compound, symmetry, case, method, remark, result, measured
In2NTi2, No. 12, -, PBEsol, -, theoretical energy gap 0.0 eV, -
ordered Si0.5Ge0.3Sn0.2, No. 44, "neutral antisite Ge on the Sn sublattice (Ge_Sn) (next to 2 Ge and 2 Si), 30-atom supercell, elemental reference states", LDA, doubtful: it includes the strain energy of another functional's geometry, defect formation energy -0.2 eV, -
InAl4P2Sb3, Cm, -, HSE06, -, theoretical energy gap 1.3 eV, -
ordered Mg1.5Zn1.5Ga, No. 63, -, PET-OMAD-S (machine-learned potential), without LO-TO splitting, highest Γ-point phonon frequency 222 cm-1, -
Ca2MgRh2, P4/mbm, "(100) surface, 6.9 Å film", SevenNet-0 (machine-learned potential), -, surface energy σ 0.7 J/m², -
BaAu2SnSe4, I222, -, mBJ, -, harmonic mean of the directional hole effective masses 0.649 m0, -
BiNO4, Aem2, -, LDA, -, harmonic mean of the directional hole effective masses 2.891 m0, -
Ga6RhY2, No. 147, -, r2SCAN+rVV10, -, N(E) within ~0.4 eV of E_F 0.513 states/eV per atom, -
hexagonal CrSi2, -, "Bi dopant on a Si site (Bi_Si), site fraction 1/18", r2SCAN+rVV10, -, net μ_spin per cell 1 Bohr magnetons; largest local spin magnetic moment μ_spin 0.333 Bohr magnetons, -
RbK3Sn2I12, P1, -, MACE-MPA-0 (machine-learned potential), -, K_0 8 GPa, -
LaTi2Zn9, R-3m, -, r²SCAN, -, N(E) within ~0.4 eV of E_F 0.390 states/eV per atom; spin polarization near the Fermi level -9.02 %; largest local spin magnetic moment μ_spin 1.232 Bohr magnetons, -
LaPtBN, P4/nmm, "(100) surface, 9.5 Å film", PBEsol, -, work function 3.2 eV, -
SnSi3, P3m1, "Ge substituting for Sn (site 2 of 2), 1 in 8", BLYP, -, N(E) within ~0.4 eV of E_F 0.069 states/eV per atom, -
As3CaSrZn2, No. 2, "neutral antisite Zn on the Ca sublattice (Zn_Ca), 28-atom supercell, elemental reference states", GAM, doubtful: it includes the strain energy of another functional's geometry, defect formation energy 2.2 eV, -
AuInNi2Sb, No. 156, "(11-20)-oriented surface, t_film = 4.2 Å", LDA, doubtful, N(E) within ~0.2 eV of E_F 0.848 states/eV per atom, -
Ir2Nb, No. 141, "(101)-oriented surface, t_film = 7.7 Å", PBEsol, -, work function 4.5 eV, -
CdSeTe5Zn5, No. 156, "neutral F interstitial (F_i), 36-atom supercell, elemental reference states", LDA, doubtful: it includes the strain energy of another functional's geometry, defect formation energy -2.1 eV, -
O10SrV4, No. 2, "Pd dopant on a vanadium site (Pd_V) (site 2 of 4), site fraction 1/8", r²SCAN, -, substitutional energy 7.9 eV, -
Cs2O3Zr, No. 63, "neutral O interstitial (O_i), 36-atom supercell, elemental reference states", PBEsol, -, defect formation energy -0.1 eV, -
F3Ga, No. 166, -, PET-MAD-S 1.6 (machine-learned potential), -, Hill-averaged shear modulus G_H 62.53 GPa; VRH Young's modulus 161.2 GPa; C11 207.1 GPa; C12 72.41 GPa; C13 103.0 GPa; C33 176.9 GPa, -
Ga2Pd2YZn, No. 164, "(10-10)-oriented surface, t_film = 11.0 Å", HSE06, -, work function 4.3 eV, -
As4SSc5, No. 87, "(110)-oriented surface, t_film = 12.0 Å", OFR2, -, work function 3.8 eV, -
CuNiTa, No. 187, -, PET-OMat-S (machine-learned potential), -, lowest zone-centre optic mode frequency (negative when imaginary) 89.95 cm-1, -
GaLiO6Si2, No. 15, -, r²SCAN, -, theoretical energy gap 5.4 eV, -
Sc2Pd3Al, P-3m1, -, vdW-DF3-opt2, -, N(E) within ~0.4 eV of E_F 0.575 states/eV per atom, -
AgGaTe3Zn, No. 8, "Pb dopant on a Ga site (Pb_Ga), with 16.7% lead", HSE06, -, theoretical maximum gap around the Fermi energy 0.581 eV; theoretical E_LUMO − E_HOMO 0.000 eV, -
Cd2CuGaTe4, No. 121, -, r²SCAN, -, a 6.262 Å; c-axis lattice parameter 12.70 Å, -
Fe2NiPt2Si2, No. 8, -, PBEsol, -, net magnetic moment μ 0.6 μ_B/atom, -
GeNiV, No. 11, "(010)-oriented surface, t_film = 4.0 Å", HSEsol+SOC, -, work function 4.8 eV, -
Ag3CaIn, No. 107, -, HSE06, -, N(E) within ~0.2 eV of E_F 0.353 states/eV per atom, -
Pd, -, "(311)-oriented surface, t_film = 5.8 Å", PBEsol, -, work function 5.1 eV, Pd (Fm-3m): work function 5.12 eV (given as minus the chemical potential of the bulk metal)
Ag3Ti4, No. 139, "Hf dopant on a Ti site (Hf_Ti) (site 1 of 2), site fraction 1/20", vdW-DF-cx, doubtful: it includes the strain energy of another functional's geometry, substitutional energy 0.1 eV, -